Simulation summary

r²SCAN predicts that decohesion between adjacent (11-20) planes in NTa (P-62m) (ε polymorph, d = 1.58 Å between the separated planes, N outermost on one side, Ta on the other) (remark: r2SCAN probably overstates the clean faces' magnetism) has a tensile stress across the cleavage plane when rigidly opened by 0.15 Å of 33.3 GPa, a tensile stress across the cleavage plane when rigidly opened by 0.3 Å of 50.0 GPa, a tensile stress across the cleavage plane when rigidly opened by 0.45 Å of 55.9 GPa, a tensile stress across the cleavage plane when rigidly opened by 0.5 Å of 56.2 GPa, a tensile stress across the cleavage plane when rigidly opened by 0.6 Å of 55.1 GPa and a tensile stress across the cleavage plane when rigidly opened by 0.8 Å of 48.1 GPa. r²SCAN gives decohesion between adjacent (100) planes in Al₂Cu (I4/mcm) (C16 structure, cut through one atomic plane with its atoms split between the two sides, Al-terminated on both sides) (remark: this cut was chosen for its relaxed work, and a flat one may break fewer bonds) a tensile stress across the cleavage plane when rigidly opened by 1.05 Å of 16.5 GPa, a tensile stress across the cleavage plane when rigidly opened by 1.4 Å of 12.1 GPa, a tensile stress across the cleavage plane when rigidly opened by 1.9 Å of 6.94 GPa, a tensile stress across the cleavage plane when rigidly opened by 2.6 Å of 3.43 GPa and a tensile stress across the cleavage plane when rigidly opened by 3.6 Å of 1.46 GPa.